Calculated properties

r²SCAN predicts that SrRhH2 (P4/mmm, tetragonal) has an atomic volume of 13.1 Å³ per atom.